{"formula": "In2Ga2STe3", "sg": "P3m1, trigonal", "case": "Pb_{In} center (next to 1 In and 3 Te), substituted fraction x = 1/8", "xc": "LDA", "remark": "doubtful: the moment doesn't fit the electron count, so bands are partly filled on this k-mesh", "net spin moment of the cell [μB]": 0.525, "largest spin moment on one atom [μB]": 0.065}
{"formula": "β-cristobalite silicon(IV) oxide", "sg": "I-42d, tetragonal", "case": "N_{O} center, substituted fraction x = 1/16", "xc": "LAK", "net spin moment of the cell [μB]": 1, "largest spin moment on one atom [μB]": 0.591}
{"formula": "Mg6S2Se3Te", "sg": "P3m1, trigonal", "case": "Cl_{Se} center (site 1 of 3), substituted fraction x = 1/12", "xc": "GGA-PBEsol", "remark": "doubtful: the moment doesn't fit the electron count, so bands are partly filled on this k-mesh", "net spin moment of the cell [μB]": 0.556, "largest spin moment on one atom [μB]": 0.014}
{"formula": "wurtzite magnesium monosulfide", "case": "As_{S} center, x_As = 6.25%", "xc": "GGA-PBEsol", "net spin moment of the cell [μB]": 0.999, "largest spin moment on one atom [μB]": 0.306}
{"formula": "CsGaS2-mC16", "case": "Vac_{Cs}⁰ center, 32-atom host supercell", "xc": "GGA-PBEsol", "remark": "doubtful", "net spin moment of the cell [μB]": 0.002, "largest spin moment on one atom [μB]": 0.000}
{"formula": "Li4Nb3Mn3Te2O16", "sg": "Cm, monoclinic", "case": "Vac_{Li}⁰ center (site 2 of 4), 28-atom host supercell", "xc": "LAK", "remark": "not the ground state", "net spin moment of the cell [μB]": 15, "largest spin moment on one atom [μB]": 4.493}
{"formula": "kieserite-type MgH2SeO5", "case": "Mg_{Se}⁰ center, 36-atom host supercell", "xc": "vdW-DF-C09", "net spin moment of the cell [μB]": 4, "largest spin moment on one atom [μB]": 0.923}
{"formula": "Cs2AgYCl6", "sg": "I4/mmm, tetragonal", "case": "Te_{Cl} center, substituted fraction x = 1/18", "xc": "GGA-PBEsol", "net spin moment of the cell [μB]": 1.001, "largest spin moment on one atom [μB]": 0.408}
{"formula": "Cs2PtI6", "sg": "Fm-3m", "case": "Al substituting for Pt, 1 in 4", "xc": "r²SCAN", "remark": "doubtful", "net spin moment of the cell [μB]": 0.498, "largest spin moment on one atom [μB]": 0.032}
{"formula": "R-phase bismuth iron oxide", "case": "Vac_{Bi}⁰ center, 40-atom host supercell", "xc": "optB88-vdW", "net spin moment of the cell [μB]": 1, "largest spin moment on one atom [μB]": 3.569}
{"formula": "MnBi2Se2Te2", "sg": "R-3m", "case": "neutral Mn-on-Te antisite, 28-atom cell", "xc": "PBE+D3(BJ)", "net spin moment of the cell [μB]": 23, "largest spin moment on one atom [μB]": 4.268}
{"formula": "Ga3AlO6", "sg": "R3, rhombohedral", "case": "Ge_{Ga} center (site 2 of 3), x_Ge = 16.7%", "xc": "GGA-PBEsol", "remark": "doubtful", "net spin moment of the cell [μB]": 0.440, "largest spin moment on one atom [μB]": 0.096}
{"formula": "WMo3Se6Te2", "sg": "P3m1, trigonal", "case": "W_{Se}⁰ center (site 2 of 6), 36-atom host supercell", "xc": "vdW-DF-cx", "remark": "doubtful: the moment doesn't fit the electron count, so bands are partly filled on this k-mesh", "net spin moment of the cell [μB]": 1.25, "largest spin moment on one atom [μB]": 0.639}
{"formula": "Ge3Si3N8", "sg": "P31c, trigonal", "case": "Vac_{N}⁰ center (next to 1 Ge and 2 Si), 28-atom host supercell", "xc": "GGA-PBEsol", "remark": "doubtful", "net spin moment of the cell [μB]": 0.500, "largest spin moment on one atom [μB]": 0.069}
{"formula": "thortveitite-type manganese(II) pyrovanadate", "case": "Va_{O}⁰ center (2-fold site), 33-atom host supercell", "xc": "r²SCAN", "remark": "not the ground state", "net spin moment of the cell [μB]": 32, "largest spin moment on one atom [μB]": 3.901}
{"formula": "lithium chromium titanium oxide", "sg": "Imma, orthorhombic", "case": "Li_{Cr}⁰ center, 28-atom host supercell", "xc": "GGA-PBEsol", "remark": "doubtful: the moment doesn't fit the electron count, so bands are partly filled on this k-mesh", "net spin moment of the cell [μB]": 2.312, "largest spin moment on one atom [μB]": 1.921}